CH₃CH(CH₃)OH* on C₂H₅-precovered Ru(0001), 4.9 C₂H₅ nm⁻², 1.02 nm² cell / rev-vdW-DF2 (remark: the layer has a lower arrangement that the search missed; the search may have missed a lower arrangement of the layer) / nearest surface Ru distance from adsorbate O 2.38 angstrom / r(C–C) within the adsorbate 1.52 angstrom / C-O bond length of the adsorbed species 1.46 angstrom